thermal ALD of IrSi on Si-terminated IrSi(011) (axes b < a < c) from Ir(C2H4)2Cp, then SiHCl3, then H2 (doses: 10 Pa for 2 s then 100 Pa for 10 s then 100 Pa for 10 s, with 5 s purges) was studied in a mean-field microkinetic model on rev-vdW-DF2 (worse than guessing on published processes) (remark: this model missed its lab check; growth from the precursor alone may be false; the model has no sink for the precursor's carbon, so any that stays limits growth; self-limited growth, with solid C favoured), where its net Ir growth per cycle at 300 °C equals 2.1 atoms/nm² and its net Si growth per cycle at 300 °C equals 1.7 atoms/nm².
Within a mean-field microkinetic model on RPBE//rev-vdW-DF2 (worse than guessing on published processes), Ir thermal ALD on Ir(111) with Ir(acac)(CO)2 as the precursor and HCOOH as the co-reactant (doses: 10 Pa for 2 s then 100 Pa for 10 s, with 5 s purges, acac: acetylacetonate) (remark: this model missed its lab check; the model has no sink for the precursor's carbon, so any that stays limits growth; no growth of Ir, with solid C favoured; that may be false, as this functional puts deposition too far uphill) is found to have a net Ir growth per cycle at 100 °C of 0.00 atoms/nm², a net Ir growth per cycle at 200 °C of 0.00 atoms/nm², a net Ir growth per cycle at 300 °C of 0.00 atoms/nm² and a net Ir growth per cycle at 400 °C of 0.00 atoms/nm².